r2SCAN predicts that BiCaBaSbO₆ [R3, No. 146] has a relative permittivity εr (electronic contribution, averaged over directions) of 4.740, a mean long-wavelength refractive index of 2.177 and a Δn (ne − no) of -0.083.

AK13 gives davemaoite (CaSiO₃) [Pm3̄m, No. 221] a relative permittivity εr (electronic contribution, averaged over directions) of 3.481, a mean long-wavelength refractive index of 1.866 and a Δn (ne − no) of 0.000. In experiments on CaSiO3 (wollastonite, P-1), the refractive index is 1.65 (average index) and the size of the birefringence is 0.014 (at 589 nm, gamma minus alpha).

PBEsol predicts that Mg₂NaCsAs₂ [P4mm, No. 99] (remark: doubtful) has a relative permittivity εr (electronic contribution, averaged over directions) of 7.580 and a mean long-wavelength refractive index of 2.753.

PBEsol gives Au₄Rb₄Se₂TeS [Imm2, No. 44] (at 6 GPa) a relative permittivity εr (electronic contribution, averaged over directions) of 6.583 and a mean long-wavelength refractive index of 2.566.

r²SCAN+D3(BJ)-ATM predicts that Zn2Sn2GeO8 [C2] has a relative permittivity εr (electronic contribution, averaged over directions) of 3.896 and a mean long-wavelength refractive index of 1.974.

N12 gives NbTaAs₂O₁₀ [Amm2, No. 38] a relative permittivity εr (electronic contribution, averaged over directions) of 3.746 and a mean long-wavelength refractive index of 1.936.

r2SCAN gives rock-salt PbTe [Fm-3m] (+3.6% uniaxial strain along [111]) (remark: doubtful) a relative permittivity εr (electronic contribution, averaged over directions) of 22.38 and a mean long-wavelength refractive index of 4.731. In the lab, unstrained PbTe (Fm-3m) shows a refractive index of 5.7 (infrared). In the lab, unstrained PbTe (cubic, Fm-3m) shows an electronic permittivity of 33.

SG4 predicts that YLaO₂H₂ [P4̄m2, No. 115] (2 + 2 superlattice) has a relative permittivity εr (electronic contribution, averaged over directions) of 5.009, a mean long-wavelength refractive index of 2.238 and a Δn (ne − no) of 0.006.